Simulation summary

At the PET-OMat-S (machine-learned potential) level, CsNaCdTe$_{2}$ (I$\bar{4}$m2) shows an elastic modulus C$_{44}$ of 5.80 GPa, a Voigt-Reuss-Hill Poisson ratio ν$_{VRH}$ of 0.276, a longitudinal acoustic velocity (polycrystalline average) of 2.368 km/s, a S-wave velocity of the polycrystalline material of 1.317 km/s and a Debye temperature Θ$_{D}$ from the average sound velocity of 129.8 K.

At the MACE-MPA-0+D3(BJ) (machine-learned potential) level, AgGaSTe (Cc) shows a heat of formation of -0.4 eV atom⁻¹.

According to PBEsol, FeGaPb (F$\bar{4}$3m) (remark: not the ground state) has a heat of formation of 0.4 eV atom⁻¹.

At the PBEsol level, MgZnGeO$_{4}$ (Imma) shows a modulus of rigidity (Hill average) of 83.25 GPa, a VRH-averaged elastic modulus E of 215.9 GPa, a max. Γ phonon freq. (computed cell) of 736.2 cm^-1, an excess enthalpy over a mechanical mixture of Fd$\bar{3}$m Mg$_{2}$GeO$_{4}$ and Fd$\bar{3}$m Zn$_{2}$GeO$_{4}$ of -5.026 meV per atom, a Voigt-Reuss-Hill Poisson ratio ν$_{VRH}$ of 0.296 and a longitudinal acoustic velocity (polycrystalline average) of 7.402 km/s.

At the PBEsol level, ordered Hg$_{0.25}$Zn$_{0.75}$S$_{0.25}$Se$_{0.75}$ (Cm) (remark: without LO-TO splitting) shows a highest phonon wavenumber at q = 0 (without LO–TO splitting) of 296 cm^-1.

According to OFR2, ordered Ga$_{0.25}$Al$_{0.25}$In$_{0.5}$Sb$_{0.25}$As$_{0.75}$ (Pmm2) has a volume of 27 Å³/atom.

At the r2SCAN+D3(BJ) level, ordered NaMg$_{0.5}$Zn$_{0.5}$Sb$_{0.5}$As$_{0.5}$ (Pmm2) (remark: doubtful: it includes the strain energy of another functional's geometry) shows an excess enthalpy over a mechanical mixture of P$\bar{4}$m2 Na$_{2}$MgZnAs$_{2}$ and P$\bar{4}$m2 Na$_{2}$MgZnSb$_{2}$ of 14.50 meV per atom.

At the PBEsol level, NaSr$_{2}$AcTe$_{2}$Se$_{2}$ (P2/m) (+3% [010] uniaxial strain) (remark: doubtful) shows an average ε$_{∞}$ of 6.107 and an orientationally averaged refractive index in the long-wavelength limit of 2.471.

According to rev-vdW-DF2, ordered Si$_{0.5}$Sn$_{0.5}$ (Iba2) has a density of states within about 0.2 eV of the Fermi energy of 0.210 states/eV per atom.

According to PBEsol, W5TiAl2 (P-4m2) has a theoretical electronic band gap of 0.0 eV.

According to PBEsol, ordered Mg$_{0.625}$Hg$_{0.375}$S (P3m1) has an orientationally averaged effective hole mass (harmonic average) of 0.347 m₀.

At the HSE12 level, Pt$_{5}$Cd (P4/mmm) shows a lowest optical phonon frequency at Γ (imaginary shown as negative) of -52.59 cm^-1.